Co1 Cu1 Ni1 (P3m1) by DFT (PBE) -> a-axis lattice constant 2.507 angstrom, cell length c 6.214 angstrom, mass density 8.894 g/cc, mean distance to the closest neighbouring atom 2.475 angstrom
Ag2 Cd1 Sn1 Te4 (I-42m), at 1 GPa by DFT (PBEsol) -> a-axis lattice constant 6.365 angstrom, cell length c 12.69 angstrom, mass density 6.181 g/cc, mean distance to the closest neighbouring atom 2.732 angstrom, ⟨d_NN⟩ (Ag site, 4-fold coordination) 2.710 angstrom
SnSi2 (C2/m) by DFT (PBE) -> a-axis lattice constant 13.63 angstrom, cell length b 4.131 angstrom, cell length c 5.878 angstrom, mass density 3.877 g/cc, mean distance to the closest neighbouring atom 2.443 angstrom, conventional unit-cell parameter β 115.1 deg
As1 Ni1 P3 (P-1) by DFT (PBE) -> a-axis lattice constant 5.549 angstrom, cell length b 5.734 angstrom, cell length c 5.795 angstrom
Co3 Fe1 S8 (R-3) by DFT (PBEsol) -> a-axis lattice constant 7.607 angstrom, cell length c 9.322 angstrom, mass density 5.216 g/cc, mean distance to the closest neighbouring atom 2.207 angstrom
WMoN2 (P3m1) by DFT (PBE) -> a-axis lattice constant 2.858 angstrom, cell length c 11.51 angstrom, mass density 12.55 g/cc, mean distance to the closest neighbouring atom 2.163 angstrom, distance from nitrogen to the closest atom in its first coordination shell 2.137 angstrom, longest N–X distance (X = first-shell neighbor) 2.255 angstrom
ordered Ga0.75Al0.25N (Cm) by DFT (PBEsol) -> a-axis lattice constant 11.65 angstrom, cell length b 3.164 angstrom, cell length c 5.476 angstrom, mass density 5.446 g/cc, mean distance to the closest neighbouring atom 1.919 angstrom, conventional unit-cell parameter β 118.0 deg
Nb1 O6 Sr2 Ti1 (P4/mmm), +0.5% biaxial strain in the (001) plane by DFT (PBEsol) -> a-axis lattice constant 3.983 angstrom, cell length c 7.895 angstrom, mass density 5.462 g/cc, mean distance to the closest neighbouring atom 2.127 angstrom, distance from oxygen to the closest atom in its first coordination shell 1.961 angstrom, longest O–X distance (X = first-shell neighbor) 1.992 angstrom